[DFT-LDA] HfZr3O8 (C222), +2.25% biaxial strain in the (001) plane: calculated smallest direct gap = 3.959 eV
[DFT-LDA] ordered TiSi0.5Ge0.5 (P-6m2, #187), -2.4% (0001) biaxial strain: Fermi-surface average of v_F = 2.629 10⁵ m/s, mean biaxial stress (tension positive) = -1.619 GPa
[DFT (PBEsol)] NiCuAl2 (P4/mmm), +2.4% biaxial strain in the (001) plane: wavenumber of the lowest-lying optical phonon at the Brillouin zone centre (negative if imaginary) = 150.1 1/cm
[DFT (PBE)] ordered Ga0.25In0.75N (P-43m, #215): B_0 = 132 GPa
[PET-OMat-S (machine-learned potential)] ZrSiC2 (R3m, #160): formation enthalpy = 0.03 eV/atom
[DFT (PBEsol)] SiGe (P63/mmc): DOS within ~0.2 eV of E_F = 0.367 states/eV per atom, Fermi-surface average of v_F = 11.02 10⁵ m/s, Voigt–Reuss–Hill shear modulus = 28.44 GPa, polycrystalline Young's modulus (Hill) = 76.45 GPa, ΔE relative to P3m1 = 248.2 meV atom⁻¹, ν_H = 0.344
[PET-OMat-S (machine-learned potential)] AlFe3B (Pm-3m, #221): formation enthalpy = -0.15 eV/atom
[DFT (PBE)] TiNbC2 (P4/mmm): formation enthalpy = -0.79 eV/atom